Calculated properties

Compound, Space group, System, Functional, Remark, Result, experiment
monoclinic SbGa2Al3N6, Cm, -, DFT (PBEsol), "doubtful: the cells may differ in a second way, such as a distortion that only some of them made, so their differences needn't come from the stated change", density 4.942 g/cm³; mean distance to the nearest neighbour 1.921 Å; lattice constant a 5.600 Å; lattice constant b 9.672 Å; lattice constant c 5.288 Å; β of the conventional cell 90.23 °, -
K3MoF6, Fm-3m, at 15 GPa, r2SCAN meta-GGA, -, largest spin moment on one atom 2.530 μB, -
monoclinic KCsGe2Br6, Pm, "under uniaxial strain of -3% in the [100] direction, other dimensions fixed", r2SCAN meta-GGA, doubtful, hole mass (harmonic mean over directions) 2.081 m_e, -
hexagonal ZnTe, P63mc, (0001) plane strained biaxially by -0.5%, Stillinger-Weber (force field), -, "energy relative to the unstrained cell 0.380 meV/atom; mean in-plane stress, positive in tension -0.429 GPa", -
Ti2MnOs, Fm-3m, at 4.5 GPa, DFT (PBE), without LO-TO splitting, highest zone-center phonon 303 cm⁻¹, -
monoclinic ZrSi5N8, Pm, "+3% biaxial strain in (010), no Poisson relaxation", GFN1-xTB (tight binding), -, "energy relative to the unstrained cell 24.03 meV/atom; mean in-plane stress, positive in tension 10.21 GPa", -
trigonal VTiHfN3, P-3m1, "P-3m1 ordering, 0% unlike pairs", r2SCAN meta-GGA, -, density of states within about 0.4 eV of the Fermi level 0.488 states/eV per atom; energy relative to the P3m1 order 6.865 meV/atom, -
rhombohedral InNO3, R3m, -, DFT (PBEsol), -, density 3.634 g/cm³; mean distance to the nearest neighbour 1.581 Å; lattice constant a 5.460 Å; lattice constant c 9.387 Å; mean distance from the In site to its 6 nearest neighbours 2.882 Å, -
cubic Nb2CaO6, Fm-3m, -, DFT-LDA, -, computed smallest direct gap 1.448 eV, -
tetragonal AlCu2Rh, P4/mmm, -, DFT (PBE), -, formation energy -0.43 eV per atom, -
wurtzite ZnSe, -, (0001) plane strained biaxially by +3%, DFT (PBEsol), -, strain normal to the (0001) plane -1.802 %, -
orthorhombic MoWAsP, Pmm2, under uniaxial strain of +1.5% in the [010] direction, DFT (PBE), -, "density of states within about 0.4 eV of the Fermi level 0.483 states/eV per atom; energy relative to the unstrained cell 2.970 meV/atom; uniaxial stress, positive in tension 3.996 GPa", -
SnGeSi2O8, P1, +0.75% uniaxial strain along [001], DFT (PBEsol), doubtful, hole mass (harmonic mean over directions) 5.127 m_e, -
monoclinic AlIn3Sb3As, Pm, -, PET-OMat-S (machine-learned potential), -, formation energy -0.13 eV per atom, -
tetragonal Th2N2S, I4/mmm, -, r2SCAN meta-GGA, -, density 8.809 g/cm³; mean distance to the nearest neighbour 2.536 Å; lattice constant a 3.973 Å; lattice constant c 12.52 Å; mean distance from the S site to its 22 nearest neighbours 3.704 Å, "Th2N2S (Ce2O2S type, P-3m1): density 9.04 g/cm³ (X-ray density, X-ray diffraction)"
monoclinic ordered Ge0.125Si0.875, Pm, -, DFT (PBEsol), -, shear modulus (Hill average) 59.47 GPa; Young's modulus (Hill average) 146.4 GPa; Poisson's ratio (Hill average) 0.231; Vickers hardness (empirical estimate) 8.979 GPa; longitudinal speed of sound in a polycrystal 7.862 km/s, -